PBEsol predicts that Mg1 N2 V1 (R-3m, no. 166) has a volume of 9.0 Å3/atom.